N(Si)2(Ga) dangling-bond defect near the interfaces of Si$_3$N$_4$ with the polar faces of GaN, 1.3 Å into the amorphous Si3N4 from interface 1, the Ga face, (0001), of GaN against Si3N4, Fermi level at the VBM of GaN, against H2 molecules by HSE06 (remark: one site in one model; not checked against measurements) -> formation energy relative to the H-passivated site (q = +1) 1.25 eV, formation energy relative to the H-passivated site (q = -1) 3.30 eV